Calculated properties

Compound & Space group & System & Theory & Remark & Average electron effective mass [m_e] \\
\hline
SbAlSe₂Te & R3m, No. 160 & - & r2SCAN & - & 0.24 \\
ordered Si₀.₅Ge₀.₅ & R3̄m, No. 166 & (0001) biaxial strain, ε = -0.75% & LAK & - & 0.28 \\
AgAuY₂O₄ & P6̄m2, No. 187 & - & PBEsol & - & 0.76 \\
ordered Sn₀.₄Si₀.₆C & P3m1, No. 156 & - & optB88-vdW & - & 0.39 \\
ScCu2GaO4 & P-3m1 & - & SCAN & - & 0.50 \\
BePbSSe & R3m, No. 160 & - & PBEsol & doubtful & 0.51 \\
ordered Ge₀.₅Si₀.₅C & P6₃mc, No. 186 & - & PBE & - & 0.38 \\
In₂GaP₃ & P3m1, No. 156 & ε_[0001] = -0.75%, uniaxial & PBEsol & - & 0.07 \\
Tl₅RbCl₅Br & Pmmm, No. 47 & - & GLLB-SC & doubtful & 0.43 \\
HfPbSi₂O₈ & Pmmm, No. 47 & - & PBE & - & 0.24 \\
ordered In₀.₅Ga₀.₂₅Al₀.₂₅P & R3m, No. 160 & with the lattice vectors of In₂GaAlAs₄ & PBEsol & - & 0.05 \\
Pb₃ZrTi₂O₉ & Cm, No. 8 & +1% biaxial strain parallel to (001), zero out-of-plane strain & WC & doubtful & 0.90 \\